DFT results

formula	symmetry	theory	result
tungsten mononitride (WN)	P6₃mc	r2SCAN+SOC	DOS within ~0.2 eV of EF 0.651 states/eV per atom; average Fermi velocity 3.841 10⁵ m/s; relative energy E_rel vs. the WC-type polymorph 21.22 meV per atom
Ag₂GaAlS₄	I4̄	GGA-PBE	calculated lowest direct bandgap 1.480 eV
Nb₂MnB₂	P4/mbm	DFT-LDA	DOS within ~0.2 eV of EF 0.583 states/eV per atom; spin polarization near the Fermi level 19.66 %; maximum local spin moment 0.315 Bohr magnetons
MnBi₂SnO₆	Cm	GGA-PBE	net spin moment 0.46 μB/atom